Compound; Space group; System; Functional; Remark; Result
In_Si in Mo3Si(110) (Si-terminated, top-plane site); -; -; rev-vdW-DF2; this method missed its lab check on pure metals; "substitution energy (In taken from gaseous InH3 minus 3/2 H2, Si returned to solid Si) -1.38 eV; segregation energy (from the like site 3.2 Å deep, negative if this site is favored) -1.30 eV"
HCl adsorbed on silicon (100)-(2×1) terminated with one Br per dimer atom; -; coverage 0.85 per nm², intact; r2SCAN+rVV10; not checked against measurements; adsorption energy (negative if bound) -0.20 eV
the gas-phase reaction SiCl(CH3)3 + SiH3OH → Si(CH3)3(OSiH3) + HCl; -; "second reactant: a molecular model of a lone silanol, in its smallest model; surface modeled: silica"; ωB97X-D3(BJ); -; "activation entropy at 298 K and 1 bar (from separated reactants, singlet path) -172.6 J/(mol K); zero-point contribution to the activation enthalpy (from separated reactants, singlet path) 7.0 kJ/mol"
gaseous TeCl(NMe2)⁺; -; doublet, cation of: chloro(dimethylamido)tellurium; ωB97X-D3(BJ); -; "Te-Cl distance 2.258 Å; Te-N distance 1.948 Å; Cl-Te-N angle 99 degrees"
pre-reaction adduct for gas-phase formation of HfCl3 and SiCl(OSiH3)3 from HfCl4 and Si(OSiH3)3; -; "doublet; second reactant: a molecular model of an E′ centre, which is a threefold Si with an unpaired electron; surface modeled: silica"; PW6B95-D3(BJ)//ωB97X-D3(BJ); "not checked against measurements; strong spin-orbit coupling is left out"; enthalpy at 298 K relative to the separated reactants -62.5 kJ/mol
reaction of RhCl(CO)2 with CH3OH to form Rh(CH3O)(CO)2 and HCl in the gas phase; -; -; ωB97X-D3(BJ); -; "Rh-Cl distance (reacting bond in the first reactant) 2.24 Å; Rh-Cl Mayer bond order (reacting bond in the first reactant) 0.84; Hirshfeld charge on the Rh in the first reactant 0.27 e; H-O distance (reacting bond in the second reactant) 0.96 Å; H-O Mayer bond order (reacting bond in the second reactant) 0.98"
Sb substituting for Si at the Σ5 (210)[001] symmetric tilt grain boundary in fluorite NiSi2; -; substituting on the most open Si site, one solute atom per 1.30 nm²; DFT (r2SCAN); not checked against measurements; segregation energy from a substitutional site in bulk NiSi2 (negative if bound) -1.00 eV
gas-phase dissociative electron attachment e⁻ + SnMe(NH2)3 → Sn(NH2)3⁻ + CH3; -; -; PBE0-D3(BJ)//ωB97X-D3(BJ); not checked against measurements; thermochemical threshold energy at 0 K 0.80 eV
clean MgO(100) slab; -; C atom (bonded to H and 2 C) of intact adsorbed acetylacetone (enol), coverage 0.71 per nm²; r2SCAN ΔSCF on r2SCAN+rVV10 geometries; "not checked against measurements; at best metastable, as a reacted form is lower; less sure, as electrons probably drifted into a level that the hole pulls down"; "core-level C 1s binding-energy shift (relative to C bonded to H and 2 C in gaseous Hacac) -0.16 eV; final-state (screening) part of the C 1s shift (relative to C bonded to H and 2 C in gaseous Hacac) -0.95 eV"
coincidence interface of Ru(0001) with N-terminated TiN(111); -; matched at 16:13 surface cells, rotated by 13.9°, TiN strained by 0.3% and 0.3%; DFT (r2SCAN); "not checked against measurements; an idealized interface"; work of cleaving inside the Ru, leaving its interfacial layer attached 5.77 J/m²
gaseous PBr⁺; -; doublet, cation of: phosphorus monobromide; ωB97X-D3(BJ); -; "zero-point energy 0.036 eV; harmonic wavenumber 576 cm-1"
neutral Cl atom interacting with a neutral V atom in vacuum; -; lowest electronic state found, relative to the separate atoms; scalar-relativistic Hartree-Fock; not checked against measurements; "interaction energy (1.8 Å apart) -0.189 eV; interaction energy (2 Å apart) -2.578 eV"
IrAl; Pm-3m; freestanding 4.02 nm thick membrane with (110) surface orientation, made, 19 atomic layers; RPBE on rescaled r2SCAN geometries; this method missed its lab check on elements' work functions; work function 4.91 eV
YRu2P2; I4/mmm; r2SCAN structure; r2SCAN+SOC + Boltzmann transport with a constant mean free path; the same calculation in r2SCAN missed its lab check; "ordinary weak-field Hall coefficient at 295 K (negative if electron-like) (field along a) 4.93 ×10⁻¹⁰ m³/C; ordinary weak-field Hall coefficient at 295 K (negative if electron-like) (field along c) 2.84 ×10⁻¹⁰ m³/C; ordinary weak-field Hall coefficient at 295 K (negative if electron-like) (averaged over directions) 4.23 ×10⁻¹⁰ m³/C"
CH3C(C)C(CH)CH2 adsorbed on Ru(10-15); -; -; rev-vdW-DF2; -; "shortest bond from adsorbate C to surface Ru 2.06 Å; shortest bond from adsorbate H to surface Ru 1.75 Å; longest C-C bond length within the adsorbate 1.51 Å; C-H bond length within the adsorbate 1.28 Å"
ditantalum silicide; I4/mcm; complex of one Si atom on an Ta site and one Ta vacancy; DFT (PBEsol); not checked against measurements; binding energy (positive if they attract) (Ta vacancy and Si on Ta's site) 0.70 eV